[r²SCAN] Li3PrSe3 in R-3 (remark: 4f levels left out): energy above the convex hull = 19 meV per atom, density = 4.00 g/cm³